Computed values

When YAg2In (Fm-3m) is calculated with HSE06, the calculated Eg is 0.00 eV.
We ran DD-PBE0 on S substituting for O (site 2 of 4) in CaSbO4 (P-1) (1 in 16) and found that its calculated largest eigenvalue gap in the neighborhood of the Fermi level is 5.350 eV and its calculated HOMO-LUMO gap is 5.350 eV.
We ran r²SCAN+D3(BJ)+SOC on the (112̄0) face of In₂GaNSb₂ (P3m1) (6.2 Å thick) and found that its calculated min. direct gap is 0.609 eV.
When a neutral Sb-on-As antisite (site 1 of 4) in Ga8As5Sb3 (P-4) (32-atom cell) is calculated with WC, the calculated HOMO-LUMO gap is 0.185 eV.
When the (010) face of GaAl₂PSb₂ (Cm) (8.4 Å thick) is calculated with PBEsol, the ionization potential (IP) is 5.03 eV.
We ran LDA on a freestanding sheet of UNI (P4/nmm) (1L) and found that its magnetization M is 0.67 μ_B/atom.
We ran HSE06 on the (100) face of HfTiS₄ (P2₁) (11.6 Å thick) and found that its calculated min. direct gap is 1.349 eV.
We ran PBEsol on a neutral In-on-Zr antisite in Zr4InGe (P4/mcc) (24-atom cell) and found that its electronic density of states near the Fermi level (within about 0.4 eV) is 0.800 states/eV per atom.
We ran r2SCAN on a neutral platinum vacancy in PtNi₃GeSi₃ (R3) (supercell of 32 atoms) and found that its mean radial shift ⟨Δr⟩ of the defect's first neighbours (negative if inward) is -0.123 Å and its largest displacement magnitude among host-lattice atoms is 0.317 Å.
When the (100) face of CdZn₂STe₂ (Imm2) (12.6 Å thick) is calculated with PBEsol, the EA is 3.91 eV.
We ran mBEEF on the (101) face of CaSc₄Zn₅ (P4/mmm) (9.9 Å thick) (remark: doubtful: it includes the strain energy of another functional's geometry) and found that its surface energy is 1.39 J m⁻².
When the (110) face of KBaSb (F4̄3m) (11.5 Å thick) is calculated with r2SCAN, the ionization potential (IP) is 3.09 eV.
We ran PBEsol on ZnCdSn₂Sb₄ (I4̄) and found that its density is 5.737 g/cm^3, its mean nearest-neighbour distance is 2.703 Å, its a-axis lattice constant is 6.388 Å, its c lattice constant is 12.80 Å, its mean Zn–neighbor distance (4 nearest neighbors) is 2.636 Å and its mean Cd–neighbor distance (4 nearest neighbors) is 2.783 Å.
When a gallium-on-tantalum substitution in alpha-Ta₂C (P3̄m1) (sublattice concentration 1/18) is calculated with optPBE-vdW, the ΔE_sub is 2.74 eV.
We ran PBEsol on V substituting for Ti (site 2 of 3) in Ti5In6 (C2/m) (1 in 15) (remark: doubtful) and found that its total magnetic moment per cell is 1.957 μB and its largest on-site spin moment is 1.707 μB.
We ran r2SCAN on a copper-on-iron substitution (site 2 of 2) in Mn₃Fe₄ (R3) (sublattice concentration 1/20) (remark: doubtful: the cells may differ in a second way, such as a distortion that only some of them made, so their differences needn't come from the stated change) and found that its ΔE_sub is -4.72 eV.